Calculated properties

TiSn2S2Se4 (space group #156), niobium-for-tin substitution (next to 6 S), 12.5% Nb | PBE+D3(BJ) | length of lattice vector a 3.670 angstrom | c-axis lattice parameter 17.61 angstrom | mean distance between the dopant and its 6 nearest neighbours 2.491 angstrom | change in average atomic volume -0.478 %
Mg4AsBr3Cl2 (space group #189), copper-for-magnesium substitution (next to 2 As and 3 Br), 12.5% Cu | r2SCAN meta-GGA (remark: doubtful) | total spin magnetic moment of the cell 0.998 μ_B
HfO2 (space group Pbca) | MACE-MPA-0 (machine-learned potential) | heat of formation -3.73 eV atom⁻¹; vs experiment: HfO2 (phase not stated): formation enthalpy = -1113.7 kJ/mol, or -3.8476 eV/atom
TaNb2C3 (space group #10), neutral niobium vacancy (site 3 of 3), 24-atom cell | GGA-PBE | N(E) within ~0.4 eV of E_F 0.311 states/eV per atom